{"formula": "Ni₂GaSb", "sg": "No. 187", "xc": "r²SCAN+rVV10", "density of states within about 0.2 eV of the Fermi level [states/eV per atom]": 0.493, "mean Fermi velocity [10⁵ m/s]": 6.783}
{"formula": "Ni₂AuGa", "sg": "No. 123", "case": "+2.4% biaxial (001) strain at constant perpendicular cell length", "xc": "r²SCAN+rVV10", "density of states within about 0.2 eV of the Fermi level [states/eV per atom]": 0.446, "mean Fermi velocity [10⁵ m/s]": 2.304, "energy relative to the unstrained cell [meV/atom]": 16.69, "mean in-plane stress, positive in tension [GPa]": 8.512}
{"formula": "BaIrRhP₂", "sg": "No. 119", "xc": "DFT-LDA", "density of states within about 0.2 eV of the Fermi level [states/eV per atom]": 0.529}
{"formula": "Sc₃HfSb₂C₂", "sg": "No. 156", "xc": "DFT (PBEsol)", "density of states within about 0.2 eV of the Fermi level [states/eV per atom]": 0.459, "shear modulus (Hill average) [GPa]": 65.08, "Young's modulus (Hill average) [GPa]": 164.3, "elastic constant C11 [GPa]": 204.2, "elastic constant C12 [GPa]": 80.92, "elastic constant C13 [GPa]": 66.10}